Calculated properties

At the HSE12s level, the point defect Zn_Cu in ScPd2Cu (#123) (substitution level 1/8) shows an electronic DOS in a window of about ±0.4 eV centered on the Fermi energy of 0.317 states/eV per atom.
At the HSEsol level, the point defect O_N in La2NiN2 (#139) (substitution level 1/10) (remark: doubtful: the average over energy may be far from the value at the Fermi level itself, and can even change the other way) shows an electronic DOS in a window of about ±0.4 eV centered on the Fermi energy of 0.119 states/eV per atom.